Compound & Symmetry & Theory & Magnetization M [μB/atom] \\
\hline
LaIr2SnGe & P4/nmm & r2SCAN meta-GGA & 0.00 \\
Cs4CaCr3I12 & Im-3, cubic & r2SCAN meta-GGA & 0.60 \\